Simulation summary

With LAK with a full core hole on r²SCAN geometries, we obtain for an O atom (neighbours Ga at 1.77 Å (which has 4 O), Ga at 1.78 Å (4 O); 2.84 Å from the defect) at an O vacancy (charge +2; the missing O was bonded to 3 Ga; nearest metals Ga at 2.2 Å, Ga at 2.4 Å, Ga at 2.5 Å, Ga at 2.5 Å and Ga at 2.8 Å) in amorphous Ga-Zn oxide (Ga:Zn = 5:1) (1 eV broadening, energy scale calibrated to ZnO's measured peak) (remark: such values missed their lab check; a learned potential made the glass; includes a lasting rearrangement of the glass) an oxygen K-edge XAS onset (0.25 Mb cross-section threshold) of 531.34 eV, a centroid energy of the O K-edge absorption spectrum between 528 and 548 eV of 538.32 eV, an energy position of peak 1 of 5 in the O K-edge X-ray absorption near-edge structure of 533.7 eV, an energy of the 2nd of 5 peaks in the O K-edge XANES of 535.3 eV, an oxygen K-edge NEXAFS peak position (3rd peak out of 5) of 540.6 eV and an E_peak (O K-edge XAS, peak 4 of 5) of 542.7 eV.

Calculations on an O atom (neighbours Zn at 1.96 Å (which has 4 O), In at 2.03 Å (5 O), In at 2.13 Å (6 O)) in a-InGaZnO4 model prepared by cooling at 270 K/ps (quenched, defect-free, sample ID 6, 1 eV broadening applied, energy calibrant: measured ZnO peak) with LAK with a full core hole on r²SCAN geometries (remark: such values missed their lab check; a learned potential made the glass) yield an oxygen K-edge XAS onset (0.25 Mb cross-section threshold) of 530.88 eV, a centroid energy of the O K-edge absorption spectrum between 528 and 548 eV of 537.98 eV, an energy position of peak 1 of 3 in the O K-edge X-ray absorption near-edge structure of 532.8 eV, an energy of the 2nd of 3 peaks in the O K-edge XANES of 535.7 eV and an oxygen K-edge NEXAFS peak position (3rd peak out of 3) of 537.9 eV.